Calculated properties

PtTi₃S₄Se₂Te₂ in P1, on the lattice of Sn3PtS4Se2Te2
functional: r2SCAN+D3(BJ)
remark: doubtful: a control may not isolate what it is meant to, or may not be quite as described
lowest zone-center optical phonon frequency (negative if imaginary): 34.89 cm^-1

stannite-type ZnCu₂SiTe₄, +1.5% uniaxial strain along [110]
functional: PET-OMAD-S (machine-learned potential)
lowest zone-center optical phonon frequency (negative if imaginary): 51.16 cm^-1

Si₅C₃ in R3m
functional: PET-OMAD-S (machine-learned potential)
lowest zone-center optical phonon frequency (negative if imaginary): 104.7 cm^-1

InScS₂ in R3̄m
functional: PET-MAD-S 1.6+D3(BJ) (machine-learned potential)
lowest zone-center optical phonon frequency (negative if imaginary): 33.86 cm^-1

ordered In₀.₇₅Al₀.₂₅P₀.₅Sb₀.₅ in Pmm2, on the lattice of In3AlAs2Sb2
functional: PBEsol
lowest zone-center optical phonon frequency (negative if imaginary): 38.07 cm^-1

Mo₂LaSi₂C in P4/mmm, +1.6% uniaxial strain along [110]
functional: PBEsol
lowest zone-center optical phonon frequency (negative if imaginary): 120.5 cm^-1

Fe₂CaSi₂ in I4/mmm, -2% uniaxial strain along [100]
functional: PET-OMat-S (machine-learned potential)
lowest zone-center optical phonon frequency (negative if imaginary): 186.6 cm^-1

LuO₂ in P1̄
functional: PBEsol
lowest zone-center optical phonon frequency (negative if imaginary): 56.78 cm^-1

SrRaBr₄ in R3̄m, +1% biaxial strain in the (0001) plane
functional: r2SCAN
lowest zone-center optical phonon frequency (negative if imaginary): 42.39 cm^-1
mean clamped-ion dielectric constant: 3.039
static refractive index n(0) averaged over directions: 1.743
refractive index difference ne − no: -0.001

CrLu₂O₆ in I4̄2m
functional: r2SCAN
lowest zone-center optical phonon frequency (negative if imaginary): 74.94 cm^-1

ordered In₀.₅Ga₀.₅P₀.₅Sb₀.₅ in Pmm2, +1% biaxial strain in the (100) plane
functional: r2SCAN
lowest zone-center optical phonon frequency (negative if imaginary): 58.56 cm^-1
isotropic average of the lattice thermal conductivity tensor at 300 K: 18.64 W/(m·K)
isotropic average of the lattice thermal conductivity tensor at 300 K in the absence of isotopic disorder: 18.93 W/(m·K)

ZnNi₆W in P4/mmm
functional: PET-OMat-S (machine-learned potential)
lowest zone-center optical phonon frequency (negative if imaginary): 127.6 cm^-1

BaAu2InS4 in I222
functional: PBEsol
lowest zone-center optical phonon frequency (negative if imaginary): 43.14 cm^-1

PbSi4C2Ge3 in Imm2
functional: MACE-MPA-0 (machine-learned potential)
lowest zone-center optical phonon frequency (negative if imaginary): 47.83 cm^-1

ordered Cs₀.₅Rb₀.₅CaAs in P4mm
functional: PBEsol
lowest zone-center optical phonon frequency (negative if imaginary): 45.48 cm^-1
mean clamped-ion dielectric constant: 6.146
isotropic average of the lattice thermal conductivity tensor at 300 K: 1.339 W/(m·K)
in-plane (⊥ c) lattice thermal conductivity at 300 K: 1.696 W/(m·K)
lattice thermal conductivity κL along c at 300 K: 0.626 W/(m·K)
isotropic average of the lattice thermal conductivity tensor at 300 K in the absence of isotopic disorder: 1.354 W/(m·K)

Zn₂Rb₂OSe₂ in C2/m, +2% uniaxial strain along [100]
functional: r2SCAN
lowest zone-center optical phonon frequency (negative if imaginary): 68.61 cm^-1
mean clamped-ion dielectric constant: 4.363
static refractive index n(0) averaged over directions: 2.089

LaCl2I in R-3m
functional: rVV10
lowest zone-center optical phonon frequency (negative if imaginary): 38.84 cm^-1

Sc2AgC in R-3m
functional: PBEsol
lowest zone-center optical phonon frequency (negative if imaginary): 88.13 cm^-1

ordered Ba₀.₅Sr₀.₅O₂ in Cmmm, +1% biaxial strain in the (100) plane, other dimensions held
functional: LDA
lowest zone-center optical phonon frequency (negative if imaginary): -121.0 cm^-1
mean clamped-ion dielectric constant: 3.548
static refractive index n(0) averaged over directions: 1.883

Ag₃Si₂ in R3̄m
functional: r2SCAN
lowest zone-center optical phonon frequency (negative if imaginary): 50.72 cm^-1

Cu₃AgNi in Imm2, +1.5% biaxial strain in the (001) plane
functional: r2SCAN
lowest zone-center optical phonon frequency (negative if imaginary): 102.4 cm^-1

BN (boron nitride) in F4̄3m, +0.75% shear strain between [110] and [001]
functional: HSE06
lowest zone-center optical phonon frequency (negative if imaginary): 1072 cm^-1

HgRuZr₂ in P4/mmm
functional: PBEsol
lowest zone-center optical phonon frequency (negative if imaginary): 80.38 cm^-1

VWNb₂C₄ in P3m1
functional: PBEsol
lowest zone-center optical phonon frequency (negative if imaginary): 79.28 cm^-1
phonon-induced electrical resistivity parallel to the basal plane at 300 K: 43.22 μΩ-cm
c-axis resistivity due to electron-phonon scattering at 300 K: 144.1 μΩ-cm
λep: 1.055
electron mean free path (EMFP) at 300 K: 1.827 nm